First-principles data

Al2NbVO8 (Pmma) (+2.4% biaxial strain in the (001) plane) was studied in HSE06, where its calculated band gap equals 4.55 eV.
Within SevenNet-l3i5 (machine-learned potential), Al6AsN5 (No. 146) is found to have a shear modulus (Hill average) of 77.56 GPa, a Young's modulus (Hill average) of 200.1 GPa, an elastic constant C11 of 273.9 GPa, an elastic constant C12 of 122.1 GPa, an elastic constant C13 of 90.91 GPa and an elastic constant C33 of 275.9 GPa.
Mg3HfRh8 (P3m1) was studied in r²SCAN, where its density of states within about 0.4 eV of the Fermi level equals 0.674 states/eV per atom.
Within LDA, Li3SbS4 (lithium thioantimonate) (No. 139) (under 3 GPa) (remark: doubtful: the average over energy may be far from the value at the Fermi level itself, and can even change the other way) is found to have a density of states within about 0.2 eV of the Fermi level of 0.522 states/eV per atom.
Within EAM (force field), Au3Co2Fe2Pt5 (No. 8) is found to have a volume of 14.0 Å³ per atom.
Within vdW-DF-C09, SrY2F8 (P4/mmm) is found to have a shear modulus (Hill average) of 37.66 GPa, a Young's modulus (Hill average) of 96.02 GPa, an elastic constant C11 of 159.2 GPa, an elastic constant C12 of 49.76 GPa and an elastic constant C13 of 34.01 GPa.
C2PdU2 (No. 139) was studied in LDA, where its volume equals 14.6 Å³ per atom.
Br2K4O (No. 139) was studied in r²SCAN (remark: doubtful), where its hole mass (harmonic mean over directions) equals 1.597 m_e.
ZrSiSe4 (I41/amd) was studied in r²SCAN, where its elastic constant C13 equals 49.55 GPa, its elastic constant C33 equals 193.2 GPa, its elastic constant C44 equals 36.18 GPa, its Poisson's ratio (Hill average) equals 0.292, its longitudinal speed of sound in a polycrystal equals 4.931 km/s and its transverse speed of sound in a polycrystal equals 2.671 km/s.
Al2W2O7 (C2/m) (at 2.5 GPa) was studied in HSE06 (remark: doubtful: it relaxed to a cell whose proportions differ from the given one's by over 8%), where its volume equals 10.6 Å³ per atom.
Within r²SCAN, CrF6MgRb (No. 149) is found to have a shear modulus (Hill average) of 18.36 GPa, a Young's modulus (Hill average) of 48.11 GPa, an elastic constant C11 of 84.83 GPa, an elastic constant C12 of 40.71 GPa, an elastic constant C13 of 24.91 GPa and an elastic constant C33 of 50.02 GPa.
Within vdW-DF-C09, Sc5IrIn4 (P4/mmm) (remark: doubtful: it includes the strain energy of another functional's geometry) is found to have a formation energy of -0.61 eV per atom.
Within r²SCAN, Co3CuTaV (No. 160) (remark: doubtful: the cells may be in different spin or electronic states, so their differences needn't come from the stated change) is found to have a formation energy of 0.10 eV per atom.
Within SOGGA, Li4MnO12P3V (No. 1) is found to have a magnetic moment of 0.33 μB per atom.
Within r²SCAN, N2OTaY (No. 99) (remark: doubtful) is found to have a hole mass (harmonic mean over directions) of 0.514 m_e.
Within r²SCAN, LiAlSiGeO6 (P2) is found to have an electron effective mass of 0.52 electron masses.
Within r²SCAN, Ga2MgTe4 (No. 97) (under 2 GPa) is found to have a change in volume of -5.492 %.
Within LDA, CH7F5N6O2S (No. 2) (under 1 GPa) is found to have an electron effective mass of 4.91 electron masses.
ordered Mg0.25Cd0.75O (No. 47) (under biaxial strain of -1.5% in the (001) plane) was studied in HSE06, where its calculated smallest direct gap equals 1.462 eV, its energy relative to the unstrained cell equals 4.484 meV/atom and its mean in-plane stress, positive in tension equals -3.713 GPa.
Within r²SCAN, pyrochlore bismuth stannate (No. 227) (uniaxial [110] strain of +2%) is found to have a volume of 13.8 Å³ per atom.
Within HSE06, Co2Pt2Cu3 (C2/m) (+1.5% biaxial strain in the (001) plane, other dimensions held) is found to have a density of states within about 0.2 eV of the Fermi level of 0.299 states/eV per atom, a spin polarisation near the Fermi level of -23.92 % and a largest spin moment on one atom of 2.372 μB.
Within r²SCAN, CaGa2Se2Te2 (Cccm) is found to have a volume of 28.9 Å³ per atom.
Hf2O6PbSr (No. 51) (Pmma ordered phase, 67% dissimilar pairs) was studied in GGA-PBEsol, where its formation energy equals -3.09 eV per atom.
TaW2B4 (Immm) was studied in rSCAN, where its density of states within about 0.2 eV of the Fermi level equals 0.295 states/eV per atom.